First-principles data

According to HSE06-D3//r2SCAN+rVV10, SiH2Me2 adsorbed on α-cristobalite SiO2(101) with 4.9 single silanols per nm² (molecularly adsorbed at 0.61 per nm²) (remark: the same calculation in r2SCAN+rVV10 missed its lab check) has an E_ads (negative for stable adsorption) of -0.46 eV.
At the HSE06-D3//r2SCAN+rVV10 level, CdMe2 adsorbed on hydroxylated α-Al2O3(0001), with 15.3 bridging OH per nm² (molecularly adsorbed at 0.73 per nm²) (remark: not checked against measurements) shows an E_ads (negative for stable adsorption) of -0.84 eV.
At the r2SCAN+rVV10 level, aniline adsorbed on Si(100)-(2×1), with one NH2 and one H on each dimer, and every NH2 on the same side of the row (molecularly adsorbed at 0.85 per nm²) (remark: not checked against measurements) shows an E_ads (negative for stable adsorption) of -0.65 eV.
At the RPBE-D3//r2SCAN+rVV10 level, ZrCp(NMe2)3 adsorbed on fluorinated monoclinic HfO2(-111), with 18.3 F per nm² (molecularly adsorbed at 0.76 per nm²) (remark: not checked against measurements; partly dissociated, with a bond stretched by over 18%; the surface is metastable, as it has a lower form; a bond of the surface opens) shows an E_ads (negative for stable adsorption) of -2.06 eV.